Calculated properties

We ran r²SCAN+U+rVV10 on CrIn₂CsCl₆ (No. 31) and found that its mean Bader charge (Cs) is 0.86 e, its mean Bader charge (In) is 0.78 e, its mean Bader charge (Cr) is 1.66 e and its mean Bader charge (Cl) is -0.68 e.